First-principles data

formula; symmetry; theory; result
ordered InSb0.75As0.25; P-43m, No. 215; r2SCAN+rVV10; "indium 5s density of states at the Fermi energy per eV per indium atom 0.00; indium 5p density of states at the Fermi energy per eV per indium atom 0.00; antimony 5s density of states at the Fermi energy per eV per antimony atom 0.00; antimony 5p density of states at the Fermi energy per eV per antimony atom 0.003; arsenic 4s density of states at the Fermi energy per eV per arsenic atom 0.00; arsenic 4p density of states at the Fermi energy per eV per arsenic atom 0.002"
Mn1 Rb2 Sc2 Se6; C2/m, No. 12; r2SCAN+rVV10 shifted to the HSE06 gap; "b-axis refractive index at 589 nm 2.63; refractive index n_a at 589 nm 2.63; refractive index at 589 nm normal to the ab plane 2.65"
F9 Hg2 Mg1 Rb3; P-3m1, No. 164; r2SCAN meta-GGA; E_f -2.63 eV atom⁻¹
Ir1 La1 Mg1 Zn2; Imm2, No. 44; r2SCAN meta-GGA; "lanthanum 5d density of states at the Fermi energy per eV per lanthanum atom 0.62; lanthanum 4f density of states at the Fermi energy per eV per lanthanum atom 0.095; iridium 5d density of states at the Fermi energy per eV per iridium atom 0.33; zinc 3d density of states at the Fermi energy per eV per zinc atom 0.008"
Cs2 I6 O18 Pt1; R-3, No. 148; r2SCAN meta-GGA; "elastic stiffness C11 58.0 GPa; elastic stiffness C12 21.4 GPa; elastic stiffness C13 9.7 GPa; elastic stiffness C33 46.0 GPa; elastic stiffness C44 18.2 GPa; elastic stiffness C14 -4.4 GPa"
La2 Pt9 Zn1; Cmmm, No. 65; r2SCAN meta-GGA; "imaginary part of the dielectric constant due to interband transitions at 0.5 eV 82; imaginary part of the dielectric constant due to interband transitions at 0.75 eV 61; imaginary part of the dielectric constant due to interband transitions at 1 eV 42; imaginary part of the dielectric constant due to interband transitions at 1.25 eV 38; imaginary part of the dielectric constant due to interband transitions at 1.5 eV 30; imaginary part of the dielectric constant due to interband transitions at 2 eV 24"
F4 Tl2 V1; I4/mmm, No. 139; r2SCAN+U shifted to the HSE06 gap; "static refractive index n(0) 1.89; high-frequency dielectric constant 3.57; real refractive index (589 nm) 1.96; long-wavelength Δn 0.022; birefringence Δn at 589 nm 0.029; threshold energy for direct absorption of 1 per micrometer 2.11 eV"
Cu1 Ni1 S2; Cmc21, No. 36; r2SCAN meta-GGA; magnetic moment per atom 0.00 Bohr magnetons per atom
La4 N2 P1 Te2; C2/m, No. 12; r2SCAN+rVV10; "theoretical E_g^dir 0.46 eV; bandgap calculated with spin–orbit coupling (SOC) 0.37 eV"
Cr2 Hg2 Se6 Ta1; C2/m, No. 12; r2SCAN+rVV10; magnetic moment per atom 0.49 Bohr magnetons per atom
Fe2Ge; Pnma; r2SCAN meta-GGA; "elastic stiffness C11 115 GPa; elastic stiffness C12 85.2 GPa; elastic stiffness C13 110 GPa; elastic stiffness C22 143 GPa; elastic stiffness C23 105 GPa; elastic stiffness C33 198 GPa"
Al1 Fe1 Mn2 O6; P1, No. 1; r2SCAN+U; "average Bader charge of Mn 1.84 e; average Bader charge of Fe 1.90 e; average Bader charge of Al 2.59 e; average Bader charge of O -1.36 e"